At the r2SCAN level, silicon(IV) oxide in P3₁21 (low-quartz structure, tension ∥ [2-1-13], all other σ_ij = 0) (remark: the indices depend on the axes' setting, which may be turned 180° about c from the usual one) shows a Si-O bond length (most elongated bond of this type) under a tensile strain of 0% of 1.617 angstrom, a Si-O bond length (most elongated bond of this type) under a tensile strain of 1% of 1.618 angstrom, a Si-O bond length (most elongated bond of this type) under a tensile strain of 2.5% of 1.620 angstrom, a Si-O bond length (most elongated bond of this type) under a tensile strain of 5% of 1.623 angstrom, a Si-O bond length (most elongated bond of this type) under a tensile strain of 6.2% of 1.625 angstrom and a Si-O bond length (most elongated bond of this type) under a tensile strain of 6.6% of 1.625 angstrom.